Simulation summary

Calculations on the (11-20) surface of ferroelectric LiNbO3 (R3c) (7.7 Å film) with HSE06@PBE yield a CBM depth below vacuum of 3.6 eV. Measurements on LiNbO3 (R3c) find an electron affinity of 1.5 eV. With DFT (LDA), we obtain for the (11-20) face of rhombohedral ordered Ga0.5Al0.5Sb (No. 160) (8.6 Å thick) a CBM depth below vacuum of 4.3 eV. Calculations on a free-standing 2D crystal of molybdenum disulfide with DFT-r2SCAN yield a CBM depth below vacuum of 4.4 eV. With RPBE, we obtain for the (100) face of tetragonal BiCuOSe (No. 129) (4.0 Å thick) a CBM depth below vacuum of 3.3 eV.